With optB88-vdW//r²SCAN+rVV10, we obtain for the reaction O-H* + HfCpCl3 → O-Hf(C5H5)Cl2* + HCl (HfCpCl3 = trichloro(cyclopentadienyl)hafnium) at a full inhibitor layer of aniline (bound by aniline + OH* → C6H6N* + H2O; 4.2 per nm²) on amorphous HfO2 surface with an OH density of 6.7 nm⁻² (1.19 nm² cell) (remark: not checked against measurements; one patch of a glass that a learned potential made) an E(separated products) − E(separated reactants) of 2.16 eV.

With rev-vdW-DF2//r²SCAN+rVV10, we obtain for the reaction C4H9S* → C4H9* + S* at a full inhibitor layer of butanethiol (bound by BuSH → C4H9S* + ½ H2; 5.9 per nm²) on bare Cu(100) (1.01 nm² cell) (remark: r2SCAN+rVV10 missed its lab check on layers' densities and losses; the products may lie far above their lowest places) a ΔE_rxn (adsorbed products) of 0.44 eV.

With rev-vdW-DF2//r²SCAN+rVV10, we obtain for (cyclopentadienyl)tris(dimethylamido)hafnium adsorbed on TiN(111), with a full layer of F in the places of the next N (0.93 nm² cell) (remark: not checked against measurements) an adsorption energy of the intact molecule, negative when bound of -0.59 eV.

With transition-state theory on r²SCAN+rVV10, we obtain for the reaction O-[C8H11O2Si]* + MoO2Cl2 → O-MoO2Cl* + [C8H11O2Si]Cl at a full inhibitor layer of trimethoxy(phenyl)silane (bound by SiPh(OMe)3 + H* → SiC8H11O2* + CH4O; 1.8 per nm²), less one molecule per cell, on amorphous Al2O3 with 7.2 OH per nm² (1.11 nm² cell, gas at 10 Pa) (remark: not checked against measurements; from a constrained structure, not a true saddle; one patch of a glass that a learned potential made; the slab has a lower form; the true top may be higher; with estimated vibrations) a log10(ν / s⁻¹) of the reaction out of the adsorbed state at 400 °C of 13.2.

Calculations on the reaction Hf(NEtMe)4 → C12H31HfN4* + H* (by C-H scission; Hf(NEtMe)4 = tetrakis(ethylmethylamido)hafnium) at a full inhibitor layer of butanethiol (bound by BuSH → C4H9S* + ½ H2; 6.1 per nm²) on clean (110) surface of tungsten (1.48 nm² cell, gas at 10 Pa) with transition-state theory on rev-vdW-DF2//r²SCAN+rVV10 (remark: not checked against measurements; from a constrained structure, not a true saddle; the final products' energy is unknown; with estimated vibrations) yield a log10 of the net rate per site in s⁻¹ at 150 °C, ignoring competing reactions of -78.9, a log10 of the net rate per site in s⁻¹ at 250 °C, ignoring competing reactions of -65.2 and a log10 of the net rate per site in s⁻¹ at 350 °C, ignoring competing reactions of -55.9.

Calculations on the reaction Mo(NtBu)2(NMe2)2 → Mo(NtBu)2(NMe2)* + NMe2* (Mo(NtBu)2(NMe2)2 = bis(tert-butylimido)bis(dimethylamido)molybdenum) on wurtzite CoO(0001) with 5.7 bridging OH per nm² (a model of cobalt's native oxide) (1.40 nm² cell) with HSE06-D3(BJ)//r²SCAN+rVV10 (remark: r2SCAN+rVV10 missed its lab check on barriers; a lower path may exist) yield a ΔE‡ (from the adsorbed state) of 1.06 eV and a transition-state level, with the zero of energy at the separated reactants of -0.58 eV.

With transition-state theory on r²SCAN+rVV10, we obtain for the reaction Hf(NMe2)4 → C8H23HfN4* + H* (by C-H scission; Hf(NMe2)4 = tetrakis(dimethylamido)hafnium) at a full inhibitor layer of pyridine (bound by pyridine → C5H4N* + H*; 3.8 per nm²), less one molecule per cell, on bare C54-TiSi2(001) (1.57 nm² cell, gas at 10 Pa) (remark: not checked against measurements; assumes that the H is carried off; from a constrained structure, not a true saddle; its electronic state is in doubt; the slab has a lower form; with estimated vibrations) a log10 of the net rate per site in s⁻¹ at 150 °C, ignoring competing reactions of -16.4, a log10 of the net rate per site in s⁻¹ at 250 °C, ignoring competing reactions of -14.6 and a log10 of the net rate per site in s⁻¹ at 350 °C, ignoring competing reactions of -13.4.

Calculations on bis(cyclopentadienyl)dimethylhafnium adsorbed on disordered RuO2 adlayer on Ru(0001) with surface OH coverage of 3.8 per nm² (model of native RuOx on Ru) (1.57 nm² cell) with RPBE//r²SCAN+rVV10 (remark: not checked against measurements; a lower, reacted state exists; its electronic state is in doubt; one patch of a glass that a learned potential made) yield an adsorption energy of the intact molecule, negative when bound of 0.42 eV.